Computed values

GaAl2PAs2 (space group P3m1, no. 156) (+1.5% strain along [0001], no Poisson relaxation) was studied in DFT (r2SCAN), where its mean electron mass equals 0.34 m_e.
BiAsO4 (space group I4_1/a, no. 88) ((001)-plane biaxial strain: +1%) was studied in AM05, where its mean electron mass equals 0.55 m_e.